First-principles data

With DFT-r2SCAN, we obtain for orthorhombic Nb3GeN (Cmcm) a density ρ of 8.38 g/cc, an energy relative to the most stable decomposition products of 28 meV per atom, an energy of cohesion of 6.43 eV atom⁻¹ and a total DOS at the Fermi energy of 0.40 per eV per atom. With r2SCAN+rVV10, we obtain for K2MoBr5 (P4/mmm) a density ρ of 3.47 g/cc and an energy of cohesion of 3.22 eV atom⁻¹. Calculations on K3Au2F9 (C2/m) with DFT-PBEsol yield a density ρ of 4.40 g/cc. Calculations on orthorhombic Zn2Ca (Imma) with DFT-r2SCAN yield a density ρ of 4.59 g/cc, an energy of cohesion of 1.99 eV atom⁻¹ and a total DOS at the Fermi energy of 0.465 per eV per atom. With DFT-PBE, we obtain for Heusler AlMnFe2 a density ρ of 7.06 g/cc, an energy relative to the most stable decomposition products of -4 meV per atom and an energy of cohesion of 4.48 eV atom⁻¹. Calculations on tetragonal MoMgSr2O6 (I4/m) with DFT-r2SCAN yield a density ρ of 5.29 g/cc, an energy relative to the most stable decomposition products of -45 meV per atom and an energy of cohesion of 5.70 eV atom⁻¹. With DFT-r2SCAN, we obtain for rhombohedral IrFeF6 (R-3) a density ρ of 6.09 g/cc, an energy relative to the most stable decomposition products of 5 meV per atom and an energy of cohesion of 4.21 eV atom⁻¹. Calculations on triclinic YCs3F6 (P-1) with DFT-r2SCAN yield a density ρ of 4.20 g/cc, an energy relative to the most stable decomposition products of 9 meV per atom and an energy of cohesion of 4.71 eV atom⁻¹. With DFT-PBE, we obtain for orthorhombic BiCaLi (Pnma) a density ρ of 5.37 g/cc and an energy of cohesion of 2.84 eV atom⁻¹. Calculations on monoclinic Cs3NiO6 (C2/c) with r2SCAN+U yield a density ρ of 4.04 g/cc and an energy relative to the most stable decomposition products of 33 meV per atom. With DFT-r2SCAN, we obtain for WMo3O12 (Pm) a density ρ of 5.31 g/cc, an energy relative to the most stable decomposition products of 42 meV per atom and an energy of cohesion of 5.77 eV atom⁻¹. With DFT-r2SCAN, we obtain for trigonal Ga2Pd3Zr3Sb (P3m1) a density ρ of 7.79 g/cc, an energy of cohesion of 4.94 eV atom⁻¹ and a total DOS at the Fermi energy of 0.87 per eV per atom. With DFT-r2SCAN, we obtain for LaAl3Ge3 (P63/mmc) a density ρ of 4.50 g/cc, an energy relative to the most stable decomposition products of 41 meV per atom, an energy of cohesion of 4.12 eV atom⁻¹ and a total DOS at the Fermi energy of 0.09 per eV per atom. With r2SCAN+D4, we obtain for monoclinic PtHgO2 (P21/c) a density ρ of 11.98 g/cc and an energy relative to the most stable decomposition products of 67 meV per atom. With DFT-r2SCAN, we obtain for Fe6CN (P312) a density ρ of 7.37 g/cc, an energy relative to the most stable decomposition products of 117 meV per atom, an energy of cohesion of 4.99 eV atom⁻¹ and a total DOS at the Fermi energy of 0.41 per eV per atom. With r2SCAN+rVV10, we obtain for cubic BiSI (F-43m) a density ρ of 5.55 g/cc, an energy relative to the most stable decomposition products of 38 meV per atom and an energy of cohesion of 2.82 eV atom⁻¹. In the lab, BiSI (paraelectric phase I, Pnma) shows a density of 6.6 g/cm³. Calculations on monoclinic Ce2CN4 (C2/m) (ISPIN = 1) with r2SCAN+rVV10 yield a density ρ of 5.86 g/cc and an energy of cohesion of 6.29 eV atom⁻¹. With DFT-r2SCAN, we obtain for rhombohedral Fe3Mn2La3O12 (R3) a density ρ of 6.39 g/cc, an energy relative to the most stable decomposition products of 55 meV per atom and an energy of cohesion of 5.89 eV atom⁻¹. With r2SCAN+rVV10, we obtain for TcBr3 (R-3c) a density ρ of 5.73 g/cc, an energy relative to the most stable decomposition products of 97 meV per atom, an energy of cohesion of 3.21 eV atom⁻¹ and a total DOS at the Fermi energy of 0.34 per eV per atom. With r2SCAN+U, we obtain for calcium ferrite-type V2NaO4 a density ρ of 4.42 g/cc and an energy relative to the most stable decomposition products of -4 meV per atom. With DFT-r2SCAN, we obtain for tetragonal AlPrCaO4 (I4mm) a density ρ of 5.44 g/cc and an energy relative to the most stable decomposition products of 18 meV per atom. Calculations on orthorhombic Cs3(OH)3·2H2O (Amm2) with r2SCAN+rVV10 yield a density ρ of 3.94 g/cc, an energy relative to the most stable decomposition products of 12 meV per atom and an energy of cohesion of 3.55 eV atom⁻¹. With DFT-r2SCAN, we obtain for tetragonal Zn2Sr (P4/nmm) a density ρ of 4.89 g/cc, an energy relative to the most stable decomposition products of 21 meV per atom, an energy of cohesion of 1.80 eV atom⁻¹ and a total DOS at the Fermi energy of 0.66 per eV per atom. With DFT-PBE, we obtain for orthorhombic PbSrO3 (Pnma) a density ρ of 7.42 g/cc, an energy relative to the most stable decomposition products of -38 meV per atom and an energy of cohesion of 4.49 eV atom⁻¹. In the lab, it shows a density of 7.828 g/cm³ (perovskite, from unit-cell volume). Calculations on shandite-type Pb2Rh3S2 with DFT-r2SCAN yield a density ρ of 9.82 g/cc, an energy relative to the most stable decomposition products of -57 meV per atom, an energy of cohesion of 4.45 eV atom⁻¹ and a total DOS at the Fermi energy of 0.50 per eV per atom. In experiments on it, the density is 10.08 g/cm³ (rhombohedral, calculated from X-ray cell). Calculations on monoclinic Cr3F7 (P21/m) with r2SCAN+U yield a density ρ of 3.70 g/cc. Calculations on monoclinic FeO (C2/c) with r2SCAN+U yield a density ρ of 5.79 g/cc and an energy relative to the most stable decomposition products of 14 meV per atom. As measured, FeO (wüstite, Fm-3m) has a density of 5.7 g/cm³. With DFT-PBE, we obtain for cubic Ti4CdCu3O12 (Im-3) a density ρ of 5.51 g/cc, an energy relative to the most stable decomposition products of 73 meV per atom and an energy of cohesion of 5.54 eV atom⁻¹. With DFT-r2SCAN, we obtain for hexagonal NbTi8 (P-62m) a density ρ of 5.12 g/cc and an energy of cohesion of 4.86 eV atom⁻¹. Calculations on monoclinic SbOF (P21/m) with r2SCAN+rVV10 yield a density ρ of 5.00 g/cc, an energy relative to the most stable decomposition products of 38 meV per atom and an energy of cohesion of 4.08 eV atom⁻¹. With DFT-r2SCAN, we obtain for monoclinic Fe3Se4 (C2/m) a density ρ of 5.58 g/cc, an energy of cohesion of 3.77 eV atom⁻¹ and a total DOS at the Fermi energy of 0.46 per eV per atom. In the lab, it shows a density of 6.52 g/cm³ (monoclinic, pseudo NiAs type, powder, 293 K, X-ray density from cell, neutron diffraction). Calculations on tetragonal ordered Sr0.5Ca0.5Rh2As2 (P4/mmm) (ISPIN = 1) with DFT-r2SCAN yield a density ρ of 7.26 g/cc, an energy of cohesion of 4.58 eV atom⁻¹ and a total DOS at the Fermi energy of 0.64 per eV per atom.